First-principles data

Me-amd* + CH₃CH₂OH* → HMe-amd* + CH₃CH₂O* on the Co(0001) surface (HMe-amd: N,N'-dimethylacetamidine, Me-amd: N,N'-dimethylacetamidinate) was studied in rev-vdW-DF2 (remark: this method missed its lab check), where its activation energy relative to the separately adsorbed reactants equals 0.10 eV. Ni(acac)2(ads) + O(ads) → Ni(acac)(ads) + CH₃C(O)₂CHC(CH₃)O(ads) on Ni(111) (acac: acetylacetonate) was studied in optB88-vdW//rev-vdW-DF2 (remark: the same calculation in rev-vdW-DF2 missed its lab check), where its activation energy relative to the separately adsorbed reactants equals 1.67 eV. the reaction NiCl₂* + H* → NiCl* + HCl* on Al-terminated Ni₂Al₃(101̄1) was studied in optB88-vdW//rev-vdW-DF2 (remark: the same calculation in rev-vdW-DF2 missed its lab check; the saddle is only one stage's, and another may be higher; DFT didn't follow the whole path), where its activation energy relative to the separately adsorbed reactants equals 2.17 eV. the reaction Sc(N(CH3)2)3* + H* → Sc(N(CH3)2)2* + HN(CH3)2* on Sc/Si-terminated ScSi(010) (axes c < a < b) was studied in RPBE//rev-vdW-DF2 (remark: the saddle is only one stage's, and another may be higher; DFT didn't follow the whole path), where its activation energy relative to the separately adsorbed reactants equals 1.61 eV. Within rev-vdW-DF2, the reaction Rh(MeCp)(chd)* + H* → Rh(chd)* + MeCpH* on Rh(111) precovered with 10.2 H per nm² (1.57 nm² cell, MeCpH: 1-methylcyclopentadiene, chd: 1,3-cyclohexadiene) (remark: this method missed its lab check on clean surfaces' barriers; the path may rise further; the barrier may be too low, as DFT didn't follow the whole path; only an estimate, as no saddle converged) is found to have an activation energy relative to the separately adsorbed reactants of 0.58 eV. Within rev-vdW-DF2, the reaction NH2* + O* → NH* + OH* on Si-terminated Mo5Si3(110) (remark: this method missed its lab check) is found to have an activation energy relative to the separately adsorbed reactants of 1.89 eV. Within RPBE//rev-vdW-DF2, AlH(CH₃)₂* + RuF₅* → AlH(CH₃)₂F* + RuF₄* on RuAl(110) (Al/Ru termination) (remark: close to its periodic image, so may depend on the cell's size; only an estimate, as no saddle converged) is found to have an activation energy relative to the separately adsorbed reactants of 1.04 eV. the reaction N2H4* + F* → NH2NH* + HF* on Ir(211) precovered with 12.8 F per nm² (1.09 nm² cell) was studied in rev-vdW-DF2 (remark: this method missed its lab check on clean surfaces' barriers; the layer rearranges into a higher form than its reference, and a lower one may exist), where its activation energy relative to the separately adsorbed reactants equals 1.22 eV.